DFT results

Formula, Symmetry, System, Functional, Energy of formation [eV per atom], experimental value
tetragonal Nb5Te4, I4/m, -, r2SCAN+rVV10, -0.46, -
rock-salt tin antimonide, Fm-3m, -, r2SCAN+rVV10, -0.01, -
Ba16Cu32O31Se, Imm2, -, HSE, -1.40, -
monoclinic Ag24AsP7Se32, Cm, -, r2SCANh, -0.19, -
tetragonal Cu2InGaSe4, I-4, -, HSE, -0.61, -
tetragonal NbIn, P4/mmm, -, r2SCAN+rVV10, -0.04, -
HgPb4, R-3m, -, r²SCAN, 0.01, -
InGa2N3, P63mc, no spin, r²SCAN, -0.39, -
trigonal BaZn2As2, P-3m1, -, r²SCAN, -0.80, -
β-zirconium, Im-3m, -, r²SCAN, 0.13, -
monoclinic Sb2OSe2, C2/m, -, r2SCAN+D4, -0.66, -
monoclinic In5S7, C2/m, -, r²SCAN, -0.67, -
Li2ZnSiTe4, I-42m, -, HSE, -0.63, -
rhombohedral Y4Ti3O12, R-3, -, r²SCAN, -3.63, -
Sr2HfS4, Pbam, -, HSEsol, -2.12, -
α-pentatantalum trisilicide, -, -, r²SCAN, -0.61, formation enthalpy -335 kJ/mol (298 K)
orthorhombic Sc4Sb3Se, Cmmm, -, r²SCAN, -1.29, -
tetragonal Cd32Te16Se16I, I-42m, nonmagnetic calculation, r2SCAN+rVV10, -0.55, -
orthorhombic La-327, Cmcm, -, r²SCAN, -2.78, -
Y6N5, C2/m, -, r²SCAN, -1.77, -
orthorhombic Ho2Te5, Cmcm, -, rev-vdW-DF2, -1.03, -
SmPdIn, P-62m, -, r²SCAN, -0.90, -
HfZrO4, P21/c, -, r²SCAN, -3.77, -
monoclinic Hg2ZnTe3, Cc, -, r²SCAN, -0.32, -